Simulation summary

Crystal	Space group	Theory	m<sub>e</sub>* [m_0]
AuClF<sub>2</sub>	#52	r2SCAN+rVV10	2.60
Ba<sub>2</sub>GeS<sub>4</sub>	#40	r2SCAN+rVV10	0.65
Pb<sub>3</sub>(XeF<sub>2</sub>)<sub>11</sub>(PF<sub>6</sub>)<sub>6</sub>	#12	r2SCAN+rVV10	1.50
Fr<sub>2</sub>NaPuCl<sub>6</sub>	#225	r2SCAN+rVV10	38.00
GeSb	C2/m	r2SCAN+rVV10	0.30
RbTlPb<sub>2</sub>F<sub>6</sub>	#38	r2SCAN	0.75
Li<sub>6</sub>AsP	#187	r2SCAN	0.31
CuMg<sub>2</sub>TeO<sub>6</sub>	#1	r2SCAN	16.00
Hf<sub>2</sub>RhIrBi<sub>2</sub>	#6	r2SCAN	0.07
Ba<sub>5</sub>InTe<sub>6</sub>	#12	r2SCAN+rVV10	11.00
Zn<sub>2</sub>GaTaN<sub>4</sub>	#31	r2SCAN	0.61
Ca<sub>4</sub>Te<sub>2</sub>SeS	#10	r2SCAN+rVV10	0.41
Sr3Th2PuAs6	C2/m	r2SCAN+rVV10	8.80
Ga<sub>4</sub>Al<sub>2</sub>O<sub>9</sub>	#165	r2SCAN	0.32
Ba2NiWO6	Fm-3m	r2SCAN+U	2.10
C<sub>5</sub>H<sub>12</sub>CdCl<sub>3</sub>N	#9	r2SCAN+rVV10	0.90